Formula  System  Functional  Remark  Result
Ta(NH)Cl adsorbed on the N-terminated (10-11) surface of ε-TaN  -  rev-vdW-DF2  this method missed its lab check  formation energy (against Ta(s), HCl(g), NH3(g) and H2(g)) -3.30 eV
H adatom on the Rh(111) surface with an initial N areal density of 6.0 nm⁻²  periodic surface cell of 1.01 square nanometres  optB88-vdW//rev-vdW-DF2  the same calculation in rev-vdW-DF2 missed its lab check on clean surfaces; the layer rearranges into a lower form than its reference  formation energy (against H2(g)) -0.27 eV; change in adsorption energy from the clean surface (positive if weaker) 0.19 eV
CH3C(CH)N/MoSi2(10-11) (hexagonal phase, Si termination)  -  optB88-vdW//rev-vdW-DF2  the same calculation in rev-vdW-DF2 missed its lab check  formation energy (against CH4(g), NH3(g) and H2(g)) 2.13 eV
Ir(hfac)(CO) adsorbed on Ir(211)  hfac: hexafluoroacetylacetonate  rev-vdW-DF2  this method missed its lab check  formation energy (against Ir(s), CH4(g), H2O(g), HF(g) and H2(g)) 8.90 eV
vacant O site near the boundary between non-crystalline HfO2 and non-crystalline In3GaZn2O8  a-HfO2 side, 1.1 Å from interface 1, local coordination 2 Hf + 1 Zn, Fermi level at the valence band maximum of a-In3GaZn2O8, O2 molecule reference  HISS  one site in one model; not checked against measurements  formation energy (charge 0) 5.23 eV
Mo(111) with adsorbed BO  -  r2SCAN+rVV10//rev-vdW-DF2  the same calculation in rev-vdW-DF2 missed its lab check  formation energy (against BH3(g), H2O(g) and H2(g)) -3.02 eV
amorphous InGaZnO4 (quenching rate = 270 K/ps) with one O atom replaced by F  nearest neighbors of the original O atom: Ga (1.87 Å), Zn (2.03 Å), Zn (2.05 Å), In (2.26 Å), E_F = E_C, vs. ½F2 and ½O2  HISS  a learned potential made the glass; not checked against measurements; one site in one model; includes a lasting rearrangement of the glass  formation energy (charge +1) -0.04 eV; formation energy (charge -1) 0.09 eV
Ti(HN(CH3)2)(N(CH3)2)2CpN adsorbed on N/Ti-terminated TiN(100)  -  optB88-vdW//rev-vdW-DF2  the same calculation in rev-vdW-DF2 missed its lab check  formation energy (against Ti(s), CH4(g), NH3(g) and H2(g)) 7.37 eV
MoCl2/Mo3Si(110) (Si-terminated)  -  optB88-vdW//rev-vdW-DF2  the same calculation in rev-vdW-DF2 missed its lab check  formation energy (against Mo(s), HCl(g) and H2(g)) -2.18 eV
Al self-adatom on fcc Al(110)  non-reconstructed surface  r2SCAN  not checked against measurements; this ideal face wouldn't be stable in equilibrium  formation energy (against the bulk) 0.03 eV
substitutional F on the O site in amorphous In-Zn-O (In:Zn = 2:1)  mean over 6 sites with 3 In around the defect's anion, Fermi level at the conduction band minimum, against ½F2 and ½O2  HSE06  a learned potential made the glass; not checked against measurements; some sites trap no further electrons  formation energy (charge +1) -1.80 eV
substitutional fluorine impurity (F_O) in amorphous In-Ga-Zn-O of composition In:Ga:Zn = 2:2:1  O site originally coordinated by two Ga (1.83, 1.99 Å) and one In (2.14 Å), Fermi level at the CBM, referenced to ½F2 and ½O2  r2SCAN  a learned potential made the glass; not checked against measurements; one site in one model  formation energy (charge +1) -1.16 eV
AlFI3 adsorbed on Al-terminated Al3Ti(110)  -  RPBE//rev-vdW-DF2  the same calculation in rev-vdW-DF2 missed its lab check  formation energy (against Al(s), HF(g), HI(g) and H2(g)) -5.02 eV
interstitial O in amorphous In-Ga-Zn oxide (In:Ga:Zn = 1:4:1)  at a site where it rests at charge 0 as a peroxide ion, with O bonded to Ga at 1.91 Å, Zn at 1.94 Å, and O bonded to Ga at 1.86 Å, In at 2.26 Å, Fermi level at the conduction band minimum, against ½O2  HISS  a learned potential made the glass; not checked against measurements, and a related check on crystals missed; a single hole may be bound too weakly; one site in one model  formation energy (charge -1) -0.07 eV
CHCCH/TaSi2(10-12) (Si-terminated)  -  rev-vdW-DF2  this method missed its lab check; the surface itself rearranges  formation energy (against CH4(g) and H2(g)) 3.07 eV
adsorbed SiH3SiH on the Si-terminated (011) facet of PtSi (axes chosen so that b < a < c)  -  r2SCAN+rVV10//rev-vdW-DF2  the same calculation in rev-vdW-DF2 missed its lab check  formation energy (against SiH4(g) and H2(g)) -0.71 eV
Cp adsorbed on Si-terminated C49-TiSi2(021) (axes a < c < b)  -  r2SCAN+rVV10//rev-vdW-DF2  the same calculation in rev-vdW-DF2 missed its lab check  formation energy (against CH4(g) and H2(g)) 5.96 eV
CH3C(C)C(CH)CH2 adsorbed on Ru(10-15)  -  RPBE//rev-vdW-DF2  the same calculation in rev-vdW-DF2 missed its lab check  formation energy (against CH4(g) and H2(g)) 6.75 eV
O interstitial in 4:2:3 (In:Ga:Zn) amorphous In-Ga-Zn oxide  at a site where it rests at charge 0 as a peroxide ion, with O bonded to Ga at 1.96 Å, Zn at 2.07 Å, and O bonded to Zn at 2.19 Å, In at 2.29 Å, In at 2.37 Å, Fermi level at the conduction band minimum, against ½O2  r2SCAN  a learned potential made the glass; not checked against measurements, and a related check on crystals missed; a single hole may be bound too weakly; one site in one model  formation energy (charge -1) 0.46 eV
AlH2 adsorbed on the Al/Ir-terminated IrAl(110) surface  -  optB88-vdW//rev-vdW-DF2  the same calculation in rev-vdW-DF2 missed its lab check; a bond is so stretched that an adsorbate may be little more than its pieces  formation energy (against Al(s) and H2(g)) -1.94 eV
interstitial hydrogen near the interface between amorphous SiO2 and the underlying amorphous InGaZnO4  depth 0.3 Å from interface 2 into amorphous SiO2, bonded to 1 O (charge +1), to 1 In + 1 Zn (charge -1), E_F at VBM(a-InGaZnO4), relative to gas-phase H2 molecules  r2SCAN  one site in one model; not checked against measurements  formation energy (charge -1) 2.84 eV
CHCCH adsorbed on the Ni/Si-terminated NiSi(111) surface  -  rev-vdW-DF2  this method missed its lab check  formation energy (against CH4(g) and H2(g)) 3.23 eV
Al(C2H5)3Cl adsorbed on Al/Co-terminated CoAl(110)  -  rev-vdW-DF2  this method missed its lab check  formation energy (against Al(s), CH4(g), HCl(g) and H2(g)) 1.56 eV
Si occupying one C site near the interface between (11-20)-oriented 4H-SiC and its SiO2 overlayer  2.0 Å into the 4H-SiC from interface 2, at a site bonded to 4 Si, Fermi level at the VBM of 4H-SiC, against Si and graphite  HSE06  one site in one model; not checked against measurements  formation energy (charge +1) 2.01 eV; formation energy (charge 0) 2.59 eV; formation energy (charge -1) 5.87 eV
vacant O site near the boundary between non-crystalline HfO2 and non-crystalline Al2O3  3.1 Å deep in a-Al2O3 from interface 2, bonded to 3 Al, for E_F at the valence band edge of a-HfO2 and O2 molecules as the reservoir  HISS  one site in one model; the defect moves or rebonds away from this site; not converged with the cell's size; a lower structure may be missing; not checked against measurements  formation energy (charge +2) -2.50 eV
CF2C(O)CC(CF3)O adsorbed on Al-terminated θ-CuAl2(001)  -  rev-vdW-DF2  this method missed its lab check  formation energy (against H2O(g), CH4(g), HF(g) and H2(g)) 7.41 eV
N on O's site in amorphous In-Zn oxide (In:Zn = 1:1)  at an O site originally bonded to In at 2.08 Å, In at 2.09 Å, In at 2.26 Å, In at 2.33 Å, Fermi level at the conduction band minimum, against ½N2 and ½O2  r2SCAN  a learned potential made the glass; not checked against measurements, and a related check on crystals missed; a single hole may be bound too weakly; one site in one model  formation energy (charge 0) 5.17 eV
atomic Si adsorbed on Si-terminated TiSi(210) (axes b < c < a)  -  rev-vdW-DF2  this method missed its lab check  formation energy (against SiH4(g) and H2(g)) 0.00 eV
substitutional fluorine impurity (F_O) in amorphous In-Ga-Zn-O of composition In:Ga:Zn = 10:1:1  O site, pre-defect bonds to In of 2.07/2.10/2.16 Å, E_F = E_C, vs. ½F2 and ½O2  DD-PBE0  a learned potential made the glass; not checked against measurements; one site in one model; the ion has left its site, so it's more like an interstitial near a neutral vacancy  formation energy (charge -1) 0.46 eV
Co(CH3CH(CH3)NCHCNCH(CH3)CH3)(iPr-dad) adsorbed on Si-terminated CoSi2(111)  iPr-dad: 1,4-diisopropyl-1,4-diazabutadiene  RPBE//rev-vdW-DF2  the same calculation in rev-vdW-DF2 missed its lab check; close to its periodic image, so may depend on the cell's size  formation energy (against Co(s), CH4(g), NH3(g) and H2(g)) 19.14 eV
near-interfacial O_i defect in a SiO2/Si3N4 stack  1.9 Å into the amorphous SiO2 from interface 1, bonded to 2 Si at charge +2, bonded to 2 Si at charge -2, Fermi level at the VBM of amorphous Si3N4, against O2 molecules  HSE06  one site in one model; not checked against measurements  formation energy (charge -1) 2.61 eV
CCCHCC adsorbed on the Al/Ni-terminated NiAl(110) surface  -  RPBE//rev-vdW-DF2  the same calculation in rev-vdW-DF2 missed its lab check  formation energy (against CH4(g) and H2(g)) 9.96 eV